DFT results

Task: estimate the DD-RSH-CAM result for an Ag substitutional (AgGe) in germanium.
Answer: nearest-neighbour Ag–Ge distance, charge state +1 2.47 Å, distance of the Ag atom from the lattice site, charge +1 0.07 Å, nearest-neighbour Ag–Ge distance, charge state 0 2.45 Å, distance of the Ag atom from the lattice site, charge 0 0.04 Å, nearest-neighbour Ag–Ge distance, charge state -1 2.42 Å and distance of the Ag atom from the lattice site, charge -1 0.05 Å